DFT results

We ran rev-vdW-DF2 on an ordered monolayer of the sulfonic acid C8H18O3S (R-SO3H → RSO3* + H*, R = octyl, H* on a surface anion) on clean anatase TiO₂(101) surface (packing density 5.17 molecules/nm², 2 per supercell) (remark: this kind of calculation missed its lab check; such tilts were far too large) and found that its mean tilt of the tails from the surface normal is 22 degrees.